Compound	Space group	Case	Theory	Remark	Surface energy [J/m²]
Ba5Co5O14	P-3m1	(0001)-oriented surface	r2SCAN	-	0.79
Y15ScAu16	Fm-3m	(331)-oriented surface	r2SCAN	-	1.16
SrCaTi2O6	Cmcm	(110)-oriented surface	r2SCAN	-	1.22
CdGeN2	Pna2_1	(110)-oriented surface	r2SCAN	-	1.53
SnHPO4	P2_1/c	(001)-oriented surface	r2SCAN+rVV10	-	0.39
Ca3CoMnO6	R-3c	(12-32)-oriented surface	r2SCAN	may be polar	1.37
Y2IrGa3	Cm	(31-2)-oriented surface	r2SCAN+rVV10	-	1.46
CuSnPSe	R3m	(01-12)-oriented surface	RPBE	-	0.33
Ba24Zr5WO36	P-3	(1-10)-oriented surface	r2SCAN	-	0.62
B20-type RhGe	-	(100)-oriented surface	r2SCAN	-	1.32
Hf3Co8Ga	R-3m	(10-11)-oriented surface	r2SCAN	-	2.36
Bi3SbTe6	R3m	(11-20)-oriented surface	r2SCAN+D4	-	0.52
YMg10Ag2	Fmmm	(111) surface	r2SCAN	-	0.91
SrMgO2	P3_121	(10-12)-oriented surface	r2SCAN	-	1.20
HfCrCo	Amm2	(111)-oriented surface	r2SCAN	-	2.49
Al2Te2Se	Imm2	(100)-oriented surface	r2SCAN+rVV10	-	0.51